DFT results

When NiPdPtIn (F-43m, cubic) is calculated with r2SCAN, the Im ε_inter at ħω = 0.5 eV is 80, the Im ε_inter at ħω = 0.75 eV is 60, the Im ε_inter at ħω = 1 eV is 49, the Im ε_inter at ħω = 1.25 eV is 29, the Im ε_inter at ħω = 1.5 eV is 19 and the Im ε_inter at ħω = 2 eV is 15.
When Mg2Al3B10 (P6/mmm, hexagonal) is calculated with r2SCAN, the Im ε_inter at ħω = 0.5 eV is 6.0, the Im ε_inter at ħω = 0.75 eV is 60, the Im ε_inter at ħω = 1 eV is 20, the Im ε_inter at ħω = 1.25 eV is 8.5, the Im ε_inter at ħω = 1.5 eV is 5.2 and the Im ε_inter at ħω = 2 eV is 6.5.
When TaRh3Ga2 (P4/mmm, tetragonal) is calculated with r2SCAN, the Im ε_inter at ħω = 3 eV is 14 and the Im ε_inter at ħω = 5 eV is 9.2.
We ran r2SCAN on Rh2IrZn9 (P-1) and found that its Im ε_inter at ħω = 3 eV is 13 and its Im ε_inter at ħω = 5 eV is 9.2.
We ran r2SCAN on TaCoGa5 (P4/mmm) and found that its Im ε_inter at ħω = 0.5 eV is 67, its Im ε_inter at ħω = 0.75 eV is 40, its Im ε_inter at ħω = 1 eV is 23, its Im ε_inter at ħω = 1.25 eV is 23, its Im ε_inter at ħω = 1.5 eV is 19 and its Im ε_inter at ħω = 2 eV is 21.
When Sc2Zn2Ge3 (C2/m) is calculated with r2SCAN, the Im ε_inter at ħω = 3 eV is 17 and the Im ε_inter at ħω = 5 eV is 9.7.
When Mg3RhIn3Ge2 (P-62m) is calculated with r2SCAN, the Im ε_inter at ħω = 0.5 eV is 10, the Im ε_inter at ħω = 0.75 eV is 13, the Im ε_inter at ħω = 1 eV is 21, the Im ε_inter at ħω = 1.25 eV is 27, the Im ε_inter at ħω = 1.5 eV is 30 and the Im ε_inter at ħω = 2 eV is 28.
When Hf3Pt3Zn2 (P6_3/mcm, hexagonal) is calculated with r2SCAN, the Im ε_inter at ħω = 3 eV is 11 and the Im ε_inter at ħω = 5 eV is 10.
When Ir2AuB2 (I4/mmm, tetragonal) is calculated with r2SCAN, the Im ε_inter at ħω = 0.5 eV is 21, the Im ε_inter at ħω = 0.75 eV is 16, the Im ε_inter at ħω = 1 eV is 20, the Im ε_inter at ħω = 1.25 eV is 26, the Im ε_inter at ħω = 1.5 eV is 30 and the Im ε_inter at ħω = 2 eV is 28.
When SrAg2TeSe4 (Imma, orthorhombic) is calculated with r2SCAN+rVV10, the Im ε_inter at ħω = 0.5 eV is 22, the Im ε_inter at ħω = 0.75 eV is 15, the Im ε_inter at ħω = 1 eV is 26, the Im ε_inter at ħω = 1.25 eV is 25, the Im ε_inter at ħω = 1.5 eV is 33 and the Im ε_inter at ħω = 2 eV is 21.
When YCuO3 (P6_3cm, hexagonal) is calculated with r2SCAN, the Im ε_inter at ħω = 3 eV is 2.5 and the Im ε_inter at ħω = 5 eV is 1.8.
We ran r2SCAN on ZrTaW4 (F-43m) and found that its Im ε_inter at ħω = 3 eV is 25 and its Im ε_inter at ħω = 5 eV is 14.
We ran r2SCAN on CaAgAuZn2 (Imm2, orthorhombic) and found that its Im ε_inter at ħω = 0.5 eV is 92, its Im ε_inter at ħω = 0.75 eV is 57, its Im ε_inter at ħω = 1 eV is 42, its Im ε_inter at ħω = 1.25 eV is 27, its Im ε_inter at ħω = 1.5 eV is 19 and its Im ε_inter at ħω = 2 eV is 8.9.
When Ac2Ir5B4 (Fmmm) is calculated with r2SCAN, the Im ε_inter at ħω = 3 eV is 13 and the Im ε_inter at ħω = 5 eV is 9.8.
We ran r2SCAN on YPt8Ag3 (R3m, rhombohedral) and found that its Im ε_inter at ħω = 3 eV is 11 and its Im ε_inter at ħω = 5 eV is 6.5.
When Ta8Pt (Fmmm, orthorhombic) is calculated with r2SCAN, the Im ε_inter at ħω = 3 eV is 15 and the Im ε_inter at ħω = 5 eV is 13.
When Zr3Ir2PdZn3 (P-62m, hexagonal) is calculated with r2SCAN, the Im ε_inter at ħω = 3 eV is 15 and the Im ε_inter at ħω = 5 eV is 9.7.
We ran r2SCAN on La2PdZn4Ge3 (P-4m2, tetragonal) and found that its Im ε_inter at ħω = 0.5 eV is 32, its Im ε_inter at ħω = 0.75 eV is 24, its Im ε_inter at ħω = 1 eV is 31, its Im ε_inter at ħω = 1.25 eV is 22, its Im ε_inter at ħω = 1.5 eV is 24 and its Im ε_inter at ħω = 2 eV is 25.
We ran r2SCAN on Sr2IrCuIn4 (Amm2, orthorhombic) and found that its Im ε_inter at ħω = 0.5 eV is 80, its Im ε_inter at ħω = 0.75 eV is 40, its Im ε_inter at ħω = 1 eV is 27, its Im ε_inter at ħω = 1.25 eV is 27, its Im ε_inter at ħω = 1.5 eV is 20 and its Im ε_inter at ħω = 2 eV is 13.
When MoMn4Al (F-43m, cubic) is calculated with r2SCAN, the Im ε_inter at ħω = 3 eV is 21 and the Im ε_inter at ħω = 5 eV is 10.
We ran r2SCAN on NiCu (P-6m2) and found that its Im ε_inter at ħω = 3 eV is 10 and its Im ε_inter at ħω = 5 eV is 5.0.
When Pd8In2Sn (C2/m, monoclinic) is calculated with r2SCAN, the Im ε_inter at ħω = 3 eV is 9.3 and the Im ε_inter at ħω = 5 eV is 6.2.
When Sr4CdTl3 (I4/mmm, tetragonal) is calculated with r2SCAN, the Im ε_inter at ħω = 0.5 eV is 67, the Im ε_inter at ħω = 0.75 eV is 29, the Im ε_inter at ħω = 1 eV is 22, the Im ε_inter at ħω = 1.25 eV is 21, the Im ε_inter at ħω = 1.5 eV is 14 and the Im ε_inter at ħω = 2 eV is 6.9.
We ran r2SCAN+rVV10 on La8As3TeSe4 (R-3m, rhombohedral) and found that its Im ε_inter at ħω = 0.5 eV is 24, its Im ε_inter at ħω = 0.75 eV is 5.6, its Im ε_inter at ħω = 1 eV is 2.1, its Im ε_inter at ħω = 1.25 eV is 1.2, its Im ε_inter at ħω = 1.5 eV is 0.91 and its Im ε_inter at ħω = 2 eV is 1.4.